Computed values

Crystal; Case; Method; Remark; Atoms-in-molecules (AIM) charge on the Mg undergoing attack [e]; QTAIM charge of the leaving O atom [e]; Atoms-in-molecules (AIM) net charge of the molecule's oxygen [e]; Bader effective charge of the H atom that undergoes transfer [e]
amorphous MgSiO3; reaction Mg-O + H2O → Mg-OH + H-O of one molecule with one Mg-O bond, at one 1.97 Å bond picked for a low transition state and for a low product, with the attacked Mg bonded to 4 O, and the leaving O to 1 Si and 2 Mg at angles of 91° and 141° to the bond, in the product; r²SCAN+rVV10; "a learned potential made the glass; other bonds change too; the attacked bond doesn't fully break"; 1.68; -1.50; -1.46; 0.67